Calculated properties

[HSE06@PBE] ZrPCl [P3m1], two-dimensional crystal, 2L (remark: doubtful): electron affinity = 3.34 eV
[r²SCAN+D3(BJ)] GaAl2Sb2As [Imm2], (100) surface, 10.7 Å film: electron affinity = 4.20 eV
[PBE0@PBE] K₃Cl₂Br [Immm], (001)-oriented surface, 6.9-Å-thick slab: electron affinity = 1.00 eV
[DFT-LDA] SiO2, (100) film, about 8 Å thick, with S for the outermost O: electron affinity = 2.00 eV
[HSE06 hybrid DFT] Zr2N2ClBr [R3m], sheet, 2 layers (remark: doubtful): electron affinity = 4.22 eV
[PBE+D3(BJ)] MoSSe [P-3m1], two-dimensional crystal, 3L (remark: doubtful): electron affinity = 4.21 eV
[DFT (PBEsol)] In₂AlP₃ [Cc], (010)-oriented surface, 3.5-Å-thick slab: electron affinity = 3.40 eV
[PBE+D3(BJ)] Pt₃Se₅S [R3], two-dimensional crystal, 2L (remark: doubtful): electron affinity = 4.77 eV